First-principles data

| Crystal | Symmetry | Method | Result |
|---|---|---|---|
| Rh3Cu | C2/m, no. 12 | r2SCAN | mean Bader charge (Rh) -0.08 e; mean Bader charge (Cu) 0.23 e |
| Li2MgGeSe4 | Pmn21 | r²SCAN shifted to the HSE06 gap | refractive index at 589 nm (along a) 2.34; refractive index at 589 nm (along b) 2.34; refractive index at 589 nm (along c) 2.35 |
| Sc7Au2S2 | Imm2, no. 44 | r2SCAN | site moments (Au) 0.03 μB |
| ScIr5P | P4/mmm, no. 123 | r2SCAN | volume 14.8 Å³ per atom |
| LiAgHgI4 | I-4 | r²SCAN+rVV10 | electron density of states mass 0.41 m_e; effective density of conduction states at 300 K 6.7e+18 per cm³; distance to the next conduction band 2.01 eV; hole mass 1.2 m_e; hole density of states mass 2.4 m_e; effective density of valence states at 300 K 9.5e+19 per cm³ |
| Ta4Rh5As5 | I-4, no. 82 | r2SCAN | field gradient Vzz (Ta) 3.06 ×10²¹ V/m²; field gradient's asymmetry (Ta) 0.93; quadrupole coupling size (Ta) 234 MHz; highest NQR line (Ta) 45.5 MHz |
| Zr2Cu2Si3 | Cmcm | r2SCAN | formation energy -0.59 eV per atom |
| Fr3RbSe2 | P-4m2, no. 115 | r2SCAN | r2SCAN gap without the coupling 1.66 eV |